DFT results

formula; symmetry; system; theory; surface energy [J/m²]
Pb3In2Te3I2; Cmcm, orthorhombic; (001) surface plane; r2SCAN meta-GGA; 0.06